Calculated properties

Task: estimate the SevenNet-l3i5 (machine-learned potential) result for CrLu₂O₆V (P4/mmm).
Answer: volume 11.4 A^3/atom

Task: estimate the DFT-PBE result for Al₂TaTi (P3m1).
Answer: volume 17.2 A^3/atom